Calculated properties

With DD-PBE0 on HSE06 geometries, we obtain for the C-Ti pair (CO–TiHf) in HfO2 in Pca21 (defect charge +1, S = 1/2, O position (3 × Hf, d_avg = 2.10 Å), ~C1 point symmetry) (remark: this charge is never the stable one; the electron may be partly the host's own) a total spin population on the C atoms of 0.62 electrons, a total spin population on the Hf atoms of 0.03 electrons, a total spin population on the O atoms of 0.22 electrons and a total spin population on the Ti atoms of 0.12 electrons.

With DD-PBE0 on HSE06 geometries, we obtain for the Mg-S pair (MgSi–SC) in 4H-SiC (4H, q = +1, S = 1/2, C(k) and Si(k) sites, approximately C1 symmetry) a total spin population on the C atoms of 0.91 electrons, a total spin population on the Mg atoms of 0.05 electrons, a total spin population on the S atoms of 0.01 electrons and a total spin population on the Si atoms of 0.03 electrons.